Simulation summary

formula	space group	theory	Hill shear modulus [GPa]	E_Hill [GPa]	νH	polycrystalline longitudinal elastic wave velocity vl [km s⁻¹]	aggregate shear-wave velocity VS [km s⁻¹]	Debye temperature from elastic wave velocities [K]
VW3	Immm	SevenNet-0 (machine-learned potential)	37.28	107.3	0.439	4.610	1.525	206.7